DD-PBE0 on HSE06 geometries gives the fluorine–nitrogen complex (F_{O}–N_{O}) in alpha-Al2O3 (No. 167) (charge -1, spin 1/2, about C1 symmetry, nucleus: O with 4 Al at 1.83 to 1.95 Å, 1.88 Å from the atom with the most spin) (remark: this charge is never the stable one) an isotropic ¹⁷O hyperfine constant A_iso of -98.8 MHz, a ¹⁷O dipolar hyperfine coupling T (A∥ = a_iso + 2T) of -6.07 MHz, a quadrupolar coupling constant χ of oxygen-17 of 2.62 MHz and a Voronoi spin population of the atom of 0.057 electrons.

HSE06 hybrid DFT predicts that the yttrium–hydrogen complex (Y_{Hf}–H_{i}) in ferroelectric orthorhombic HfO2 (charge -1, spin 1/2, about C1 symmetry, nucleus: O with 2 Hf at 2.01 to 2.04 Å and 1 Y at 2.29 Å, 2.37 Å from the atom with the most spin) (remark: this charge is never the stable one; the electron may be partly the host's own) has an isotropic ¹⁷O hyperfine constant A_iso of -14.3 MHz, a ¹⁷O dipolar hyperfine coupling T (A∥ = a_iso + 2T) of -6.54 MHz, a quadrupolar coupling constant χ of oxygen-17 of 1.06 MHz, a η of 0.74, a Voronoi spin population of the atom of 0.040 electrons and a s-orbital spin population in the atom's PAW sphere of 0.002 electrons.

HSE06 hybrid DFT predicts that the nitrogen–silicon complex (N_{O}–Si_{Zr}) in monoclinic ZrO2 (charge 0, spin 1/2, on the O site with 4 Zr at a mean 2.21 Å, about C1 symmetry, nucleus: O with 3 Zr at 2.07 to 2.17 Å, 2.41 Å from the atom with the most spin) (remark: this charge is never the stable one) has an isotropic ¹⁷O hyperfine constant A_iso of -46.2 MHz, a ¹⁷O dipolar hyperfine coupling T (A∥ = a_iso + 2T) of -22.7 MHz, a quadrupolar coupling constant χ of oxygen-17 of -1.05 MHz, a η of 0.88, a Voronoi spin population of the atom of 0.134 electrons and a s-orbital spin population in the atom's PAW sphere of 0.006 electrons.